DFT results

| crystal | symmetry | functional | remark | mixing energy relative to Hf2GeSi3 and Zr2GeSi3 in the C2 structure [meV atom⁻¹] |
|---|---|---|---|---|
| monoclinic Hf3ZrGe2Si6 | C2 | r2SCAN meta-GGA | doubtful: it includes the strain energy of another functional's geometry | 0.415 |